DFT results

Crystal, Symmetry, Theory, Result, experiment
rhombohedral Bi₄Te₃S₃, No. 160, r2SCAN+rVV10, mass per unit volume 7.17 g cm⁻³; signed distance to the hull of all other phases (positive above) 15 meV/atom; cohesive energy Ec 3.02 eV/atom, -
orthorhombic PtNi₃, No. 47, DFT (r2SCAN), mass per unit volume 12.93 g cm⁻³; signed distance to the hull of all other phases (positive above) 34 meV/atom; cohesive energy Ec 4.97 eV/atom; DOS at the Fermi level 1.22 per eV per atom, -
trigonal InSiS₃, No. 162, DFT (r2SCAN), mass per unit volume 3.46 g cm⁻³; signed distance to the hull of all other phases (positive above) 14 meV/atom; cohesive energy Ec 3.91 eV/atom, -
Sr7In3O2, I4/mmm, DFT (r2SCAN), mass per unit volume 4.40 g cm⁻³; signed distance to the hull of all other phases (positive above) 82 meV/atom; cohesive energy Ec 3.35 eV/atom; DOS at the Fermi level 0.57 per eV per atom, -
monoclinic InHg₂AgSe₄, No. 8, r2SCAN+rVV10, mass per unit volume 6.92 g cm⁻³; signed distance to the hull of all other phases (positive above) 29 meV/atom; cohesive energy Ec 2.59 eV/atom, -
triclinic VY₁₅Se₁₆S₁₆, No. 1, DFT (r2SCAN), mass per unit volume 4.50 g cm⁻³; signed distance to the hull of all other phases (positive above) 13 meV/atom; cohesive energy Ec 5.09 eV/atom, -
cubic Mo₈MgCa₇Sr₈Ba₈O₄₈, No. 216, DFT (r2SCAN), mass per unit volume 5.32 g cm⁻³; signed distance to the hull of all other phases (positive above) 39 meV/atom; cohesive energy Ec 5.74 eV/atom, -
CsAgZrTe3, P21/m, r2SCAN+rVV10, mass per unit volume 5.80 g cm⁻³; signed distance to the hull of all other phases (positive above) -7 meV/atom; cohesive energy Ec 3.86 eV/atom, -
Sr2RuNbO6, I4/m, DFT (r2SCAN), mass per unit volume 6.15 g cm⁻³; signed distance to the hull of all other phases (positive above) 7 meV/atom; cohesive energy Ec 6.03 eV/atom; DOS at the Fermi level 0.27 per eV per atom, -
beta-germanium(IV) nitride, No. 176, DFT (r2SCAN), mass per unit volume 5.24 g cm⁻³; signed distance to the hull of all other phases (positive above) -129 meV/atom; cohesive energy Ec 4.52 eV/atom, "Ge3N4 (hexagonal): density = 5.25 g/cm³ (powder, 298 K)"
trigonal Hf₆CN, No. 163, DFT (r2SCAN), mass per unit volume 12.86 g cm⁻³; signed distance to the hull of all other phases (positive above) 61 meV/atom; cohesive energy Ec 7.14 eV/atom; DOS at the Fermi level 0.68 per eV per atom, -
cubic sodium thioarsenite, No. 198, r2SCAN+rVV10, mass per unit volume 2.63 g cm⁻³; signed distance to the hull of all other phases (positive above) -56 meV/atom; cohesive energy Ec 3.26 eV/atom, density = 2.47 g/cm³
tetragonal ZnPt₅As, No. 123, r2SCAN+rVV10, mass per unit volume 17.09 g cm⁻³; signed distance to the hull of all other phases (positive above) 6 meV/atom; cohesive energy Ec 5.39 eV/atom; DOS at the Fermi level 0.45 per eV per atom, -
cubic W₃Ti, No. 225, DFT (r2SCAN), mass per unit volume 15.80 g cm⁻³; signed distance to the hull of all other phases (positive above) 36 meV/atom; cohesive energy Ec 7.20 eV/atom; DOS at the Fermi level 0.78 per eV per atom, -
orthorhombic SnSr₂Se₃F₂, No. 62, DFT (r2SCAN), mass per unit volume 5.14 g cm⁻³; signed distance to the hull of all other phases (positive above) -10 meV/atom; cohesive energy Ec 4.38 eV/atom, -
tetragonal MoMg₇Pr₂₄, No. 123, DFT (PBEsol), mass per unit volume 6.22 g cm⁻³; signed distance to the hull of all other phases (positive above) 97 meV/atom; DOS at the Fermi level 1.16 per eV per atom, -
TaNi2Se2, Pnma, r2SCAN+rVV10, mass per unit volume 8.86 g cm⁻³; signed distance to the hull of all other phases (positive above) 18 meV/atom; cohesive energy Ec 5.28 eV/atom; DOS at the Fermi level 0.55 per eV per atom, -
orthorhombic Nd₃NS₃, No. 62, r2SCAN+rVV10, mass per unit volume 5.64 g cm⁻³; signed distance to the hull of all other phases (positive above) -12 meV/atom, -
cubic InTa₃, No. 223, DFT (r2SCAN), mass per unit volume 14.69 g cm⁻³; signed distance to the hull of all other phases (positive above) 82 meV/atom; cohesive energy Ec 6.49 eV/atom; DOS at the Fermi level 1.60 per eV per atom, -
orthorhombic LaAgC₂O₆, No. 26, r2SCAN+rVV10, mass per unit volume 5.00 g cm⁻³; cohesive energy Ec 5.98 eV/atom, -
orthorhombic Fe₅ZrSi₃, No. 62, DFT (r2SCAN), mass per unit volume 6.50 g cm⁻³; signed distance to the hull of all other phases (positive above) 22 meV/atom; cohesive energy Ec 5.17 eV/atom; DOS at the Fermi level 0.51 per eV per atom, -
triclinic Mo₇MnBa₂₄O₄₈, No. 1, DFT (r2SCAN), mass per unit volume 6.18 g cm⁻³; signed distance to the hull of all other phases (positive above) 22 meV/atom; cohesive energy Ec 5.61 eV/atom, -
cubic NbAlCa₂O₆, No. 225, r2SCAN+rVV10, mass per unit volume 4.39 g cm⁻³; signed distance to the hull of all other phases (positive above) 53 meV/atom; cohesive energy Ec 6.49 eV/atom, -
cubic PtZr, No. 221, DFT (r2SCAN), mass per unit volume 12.74 g cm⁻³; cohesive energy Ec 6.66 eV/atom; DOS at the Fermi level 0.945 per eV per atom, -